Calculated properties

1. β-Si3N4(0001) with surface densities of 6.0 nm⁻² for NH2 and 6.0 nm⁻² for NH, band of the rock of CH3 bonded to Si (the highest in wavenumber of 3 such; 2 modes per cell) at the reacting site after the step N-H* + SiMe2(NMe2)2 → N-SiMe2(NMe2)* + HNMe2, 1.5 nm² surface cell: DFT (PBEsol) (remark: not checked against measurements; the product may have lower forms) IR intensity per cell with the field normal to the surface 10 km/mol
2. cleavage of the Si–O bond by aqueous F⁻ in the Si(OH)3-OSi(OH)3 cluster model of SiO2, explicit solvation by 4 further H2O, 1 mol dm⁻³ etchant, by an associative mechanism: r2SCAN-D4/SMD//B3LYP-D4 (remark: this method missed its lab check) Gibbs free energy barrier at 25 °C (largest rise from the reactants or any preceding minimum) 58.2 kJ/mol, log10 of the Eyring rate constant per bond (s⁻¹) at 25 °C and 1 M etchant 2.6